Simulation summary

glassy AlF3, reaction Al(py)* + 3 F* → Al vacancy + AlF3(py)(g) (py = pyridine) at a top Al atom (originally bonded to 5 F), lateral cell area of 1.39 nm²; RPBE//r2SCAN+rVV10 (remark: not checked against measurements; one site of one small amorphous model); desorption energy of the volatile etch product: 1.30 eV